Calculated properties

Within PBEsol, double perovskite Cs$_2$AgAsBr$_6$ is found to have a compression modulus of 30 GPa.
ordered W$_{0.5}$Mo$_{0.5}$O$_3$ in P4cc (uniaxial [001] strain of +0.75%) was studied in PBEsol (remark: doubtful), where its reciprocal of the direction-averaged inverse hole effective mass equals 1.823 m₀.